Simulation summary

Bi4Se3Te3 (space group R-3m) | r²SCAN+rVV10 (remark: doubtful: it includes the strain energy of another functional's geometry) | enthalpy of formation: -0.4 eV atom⁻¹
Cu2Bi2O2SSe (space group P4mm) | WC (remark: doubtful: it includes the strain energy of another functional's geometry) | enthalpy of formation: -0.7 eV atom⁻¹
FePt$_6$Zn (space group P4/mmm) | DFT-PBEsol | enthalpy of formation: -0.3 eV atom⁻¹
InGa$_4$P$_3$Sb$_2$ (space group Imm2) | DFT-PBEsol | enthalpy of formation: -0.2 eV atom⁻¹
CdMgS2 (space group I-42d) | hybrid DFT (HSE06) | enthalpy of formation: -1.1 eV atom⁻¹
Ba$_2$ZnBi$_2$ (space group Ibam) | hybrid DFT (HSE06) (remark: doubtful: it includes the strain energy of another functional's geometry) | enthalpy of formation: -0.9 eV atom⁻¹
GaInPAs (space group Pmm2) | hybrid DFT (HSE06) | enthalpy of formation: -0.4 eV atom⁻¹
K2TeCl4Br2 (space group I4/mmm) | DFT-PBEsol | enthalpy of formation: -1.2 eV atom⁻¹
WMoIrRh (space group Pmmm) | PET-OMat-S (machine-learned potential) | enthalpy of formation: -0.2 eV atom⁻¹
Al$_2$B$_2$PAs$_3$ (space group Cm) | DFT (r2SCAN) | enthalpy of formation: -0.2 eV atom⁻¹
Nb$_6$C$_5$As (space group P$\bar{3}$1m) | MS2 (remark: doubtful: it includes the strain energy of another functional's geometry) | enthalpy of formation: -0.3 eV atom⁻¹
Mg2Zn3S2Se3 (space group Imm2) | hybrid DFT (HSE06) | enthalpy of formation: -1.1 eV atom⁻¹